Computed values

antiparallel bilayer HfSe₂ with AbC AcB stacking, at -4% biaxial strain, sites lettered from the bottom, anions in capitals / HSE06 on r2SCAN+rVV10 geometries (remark: not checked against measurements) / mean electrostatic potential at the upper layer's atoms minus the lower's: 63.0 mV
methyl-terminated OSG (SiCOH) with Me/Si ≈ 0.33 (Si₃₀C₁₀O₅₅H₃₀ cell), reaction Si-CH3 + H2 → Si-H + CH4 of one molecule with one Si-CH3 bond, at one 1.83 Å bond picked as typical, with the attacked Si bonded to 3 O and 1 C, and the leaving C to 3 H and 1 Si at angles of 109°, 111° and 113° to the bond / r2SCAN+rVV10 (remark: the glass is a bond-switching model; other bonds change too) / zero-point correction to the transition-state energy (relative to the free gas and the empty glass): 0.14 eV
amorphous phase of Al₂SiO₅, one He atom / r2SCAN+rVV10 (remark: not checked against measurements; a learned potential made the glass) / barrier to permeation (highest point of the easiest path through the glass, relative to the free gas, median over 5 cells): 0.92 eV / barrier to permeation with zero-point energy (highest point of the easiest path through the glass, relative to the free gas, median over 5 cells): 1.00 eV
beta-Si3N4 (space group P63/m), Re on Si's site, net spin 1 μB at charge -4 and 2 μB at charge -5, in a metastable form at charge -4 / HSE06 (remark: one charge is never the lowest (negative U); a lower electronic state was found; an unsure charge correction; such energies were too low in their lab check) / vertical emission energy if radiative (electron capture at charge -4): 0.69 eV / vertical photoionization energy (electron release from charge -5): 1.99 eV / vertical emission energy if radiative (hole capture at charge -5): 3.78 eV / vertical photoionization energy (hole release from charge -4): 5.07 eV
amorphous In-Ga-Zn-O (In:Ga:Zn = 1:2:1), Zn atom (bonded to 3 O; to 5 O without the defect; 2.46 Å from the defect) at an O vacancy (charge 0; the missing O was bonded to 1 In, 2 Ga and 1 Zn; nearest metals In at 1.4 Å, Ga at 1.8 Å, Zn at 2.5 Å, Ga at 2.5 Å and Ga at 3.5 Å) / HSE06 on r2SCAN geometries (remark: such values missed their lab check; a learned potential made the glass) / quadrupole coupling C_Q of ⁶⁷Zn: 45.3 MHz
monoclinic (P21/c) HfO2 with uncompensated vacancies on 1.56% of the O sites, clamped to the polar phase's (001) plane at +2% biaxial strain, in its own lowest orientation, Hf32O63 cell / LDA (remark: not checked against measurements) / shortest edge of the pseudocubic cell: 5.070 Å / middle edge of the pseudocubic cell: 5.076 Å / longest edge of the pseudocubic cell: 5.285 Å
transition state of the gas-phase reaction MoOF4 + SiH3NHSiH3 → MoO(N(SiH3)2)F3 + HF, singlet path; second reactant: a molecular model of an imide bridge; surface modeled: silicon nitride / ωB97X-V / H-F distance (forming bond): 1.14 Å / H-F Mayer bond order (forming bond): 0.54
sublimation 1/3 Sn3(Me)6S3(s) → SnC2H6S(g), molecular crystal, space group P21/c, 8 formula units per primitive cell / r2SCAN+rVV10//rev-vdW-DF2 (remark: the same calculation in rev-vdW-DF2 missed its lab check on differences between like compounds) / static sublimation energy (no vibrations): 223.4 kJ/mol / sublimation enthalpy at 298 K (estimated as the static energy minus 2RT): 218.5 kJ/mol